formula, symmetry, theory, formation energy [eV/atom], expt.
MgZrZn2, P4/mmm, r²SCAN, -0.24, -
Hf2Ni9Al, P4/mmm, r²SCAN, -0.46, -
nickel diphosphide, Pnnm, r²SCAN, -0.44, NiP2 (C2/c): formation enthalpy -40 kcal/mol (298 K)
Cu4PtPd2, Immm, r²SCAN, -0.04, -
NpI2Cl3, Imm2, r2SCAN+rVV10, -1.37, -
Sr2P3, P2_1/c, r2SCAN+rVV10, -1.07, -
Cd3Se3O10, P2_1, r²SCAN, -1.07, -
Cs2Pu3O14Se2, P-1, r²SCAN, -2.19, -
IrSc2Y, Pnma, r²SCAN, -0.62, -
Al2Pd2Co, Cmmm, r²SCAN, -0.63, -
Ni2P3O10, P2_1/m, r2SCAN+U, -2.04, -
Nb4C2BiAs, P-6m2, r²SCAN, -0.53, -
GaAlSb2, R3m, r2SCAN+rVV10, -0.22, -
CeSrNa2Cl8, P2/m, r2SCAN+rVV10, -2.35, -
Zn2FeCaH8, P-3, r²SCAN, -0.19, -
VPt6Ga, P4/mmm, r²SCAN, -0.52, -
Sr7NbSi2N9, P21/m, r²SCAN, -1.24, -
Ca6AlSb2, P-62m, r2SCAN+rVV10, -0.75, -
Mg2CrTi3S8, R-3m, r²SCAN, -1.49, -
PuSrK2F8, I-4m2, r²SCAN, -3.75, -
CuRhSrSb2, P4/nmm, r²SCAN, -0.66, -
Ti2AuAl3, P63/mmc, r²SCAN, -0.51, -
CaSc2Pd4Ga, R-3m, r²SCAN, -0.78, -
D023 ZnCu3, -, r²SCAN, -0.08, ZnCu3 (phase not stated): formation enthalpy -30.1 kJ/mol (298 K)
PdNb2Hf, P4mm, r²SCAN, -0.24, -
Y5P4O, I4, r²SCAN, -2.07, -
Pt2Ag4Au3, C2/m, r²SCAN, -0.04, -
Cr3SrRb2H12, R-3m, r²SCAN, -0.24, -
NpYTl2O6, Fm-3m, r²SCAN, -2.43, -
CrNa2F5, C2/c, r2SCAN+U, -3.06, -
C12H12B2F4N4O, P2_1, r2SCAN+rVV10, -0.61, -
Al2CaSe4, P4/nbm, r2SCAN+rVV10, -1.39, -